First-principles data

When Sn4S5 (I4/m) is calculated with HSE, the electronic DOS in a window of about ±0.2 eV centered on the Fermi energy is 0.321 states/eV per atom.